DFT results

| Formula | Symmetry | Functional | Result | experiment |
|---|---|---|---|---|
| VO(AsO4) | P1 | r²SCAN | crystallographic density Dx 3.79 g cm⁻³; cohesive energy per atom 4.96 eV atom⁻¹ | - |
| AgFe(SO4)2 | C2/m, #12 | r²SCAN | crystallographic density Dx 3.86 g cm⁻³; E_hull (compound itself excluded from the hull) 0 meV atom⁻¹; cohesive energy per atom 4.37 eV atom⁻¹ | - |
| SeO2 | P42/mbc | r²SCAN | crystallographic density Dx 4.05 g cm⁻³; E_hull (compound itself excluded from the hull) -206 meV atom⁻¹; cohesive energy per atom 3.44 eV atom⁻¹ | density 4.161 g/cm³ (selenolite, tetragonal, 299 K, X-ray diffraction) |
| Bi2NiMnO6 | P21/c, #14 | r2SCAN+U | crystallographic density Dx 8.99 g cm⁻³; E_hull (compound itself excluded from the hull) 19 meV atom⁻¹ | - |
| WNiIr | Ama2, #40 | r²SCAN | crystallographic density Dx 17.86 g cm⁻³; cohesive energy per atom 6.77 eV atom⁻¹; electronic density of states at the Fermi level N(EF) 0.74 per eV per atom | - |
| CrV2O6 | P42nm, #102 | r2SCAN+U | crystallographic density Dx 4.73 g cm⁻³; E_hull (compound itself excluded from the hull) 40 meV atom⁻¹ | - |
| NiTa2Se2S3 | C2/m, #12 | r2SCAN+rVV10 | crystallographic density Dx 7.53 g cm⁻³; E_hull (compound itself excluded from the hull) 68 meV atom⁻¹; cohesive energy per atom 5.45 eV atom⁻¹; electronic density of states at the Fermi level N(EF) 0.38 per eV per atom | - |
| Eu(PF6)Cl | R3m, #160 | r2SCAN+rVV10 | crystallographic density Dx 4.01 g cm⁻³; E_hull (compound itself excluded from the hull) 39 meV atom⁻¹; cohesive energy per atom 4.47 eV atom⁻¹ | - |
| LiAlH4 | I-4, #82 | r²SCAN | crystallographic density Dx 0.68 g cm⁻³; E_hull (compound itself excluded from the hull) 49 meV atom⁻¹; cohesive energy per atom 2.60 eV atom⁻¹ | LiAlH4 (P21/c): density 0.917 g/cm³ (relative density), cohesive energy 1472.7 kJ/mol (298.15 K, atomisation enthalpy at 298 K) |
| LaMnSnH | P4/nmm, #129 | r2SCAN+rVV10 | crystallographic density Dx 6.62 g cm⁻³; E_hull (compound itself excluded from the hull) -40 meV atom⁻¹; cohesive energy per atom 4.06 eV atom⁻¹; electronic density of states at the Fermi level N(EF) 0.02 per eV per atom | - |
| MnNiSi | P63/mmc | r2SCAN+rVV10 | crystallographic density Dx 6.66 g cm⁻³; E_hull (compound itself excluded from the hull) 69 meV atom⁻¹; cohesive energy per atom 4.87 eV atom⁻¹; electronic density of states at the Fermi level N(EF) 0.46 per eV per atom | - |
| TiO2 | I4/mmm | r²SCAN | crystallographic density Dx 1.77 g cm⁻³; E_hull (compound itself excluded from the hull) 137 meV atom⁻¹ | TiO2 (phase not stated): density 4.24 g/cm³ (given as specific gravity) |